DFT results

formula	space group	functional	shortest Mg nearest-neighbor distance [Å]
Mg5Y	C2/m	r2SCAN meta-GGA	3.005